First-principles data

ZnNi<sub>2</sub>O<sub>4</sub> [No. 88] by r²SCAN -> energy gain of the most stable spin configuration, collinear or otherwise, over ferromagnetic alignment 0.0 meV per magnetic atom
MAX-phase Mn<sub>2</sub>GaC by r²SCAN -> energy gain of the most stable spin configuration, collinear or otherwise, over ferromagnetic alignment 21 meV per magnetic atom